InAgRb2Cl6 double perovskite in Fm-3m, No. 225 was studied in mBJ, where its electron band mass equals 0.41 m_0.
PbGeSSe in Pm, No. 6 was studied in rev-vdW-DF2, where its mass per unit volume equals 6.364 g/cm^3, its average nearest-neighbour interatomic distance equals 2.735 Å, its cell length a equals 4.314 Å, its lattice parameter b equals 4.072 Å, its lattice constant c equals 11.64 Å and its lattice angle β of the conventional cell equals 94.25 degrees.
Within PBE+U, ZnRhCrO4 in P4322 is found to have a net magnetic moment μ of 0.00 μB/atom.
Sb2CO5 in Imm2, No. 44 (under 4.5 GPa pressure) was studied in LDA, where its electron band mass equals 0.55 m_0.